DFT results

PBEsol predicts that a (1 1 0)-oriented surface of HfO4Ti (space group Pmc2_1) (10.7 Å slab) has an electron affinity of 4.30 eV.